{"formula": "ordered Mg0.5Cd0.5GeP2", "sg": "I-4", "xc": "vdW-DF-cx", "electron band mass [m_e]": 0.11}
{"formula": "ordered AgInTe1.5Se0.5", "sg": "Fmm2", "xc": "MACE-MPA-0 (machine-learned potential)", "volume [Å³/atom]": 33.5}
{"formula": "SnGe", "sg": "F-43m", "case": "(110) surface, 8.6 Å film, hydrogen-capped", "xc": "DFT (PBE)", "electron affinity χ [eV]": 4.01}
{"formula": "Sn3HfS8", "sg": "R-3m", "case": "neutral tin-on-sulfur antisite defect (next to 3 Sn), 24-atom supercell, referenced to the pure elements", "xc": "rev-vdW-DF2", "remark": "doubtful: it includes the strain energy of another functional's geometry", "energy of formation [eV]": 0.23}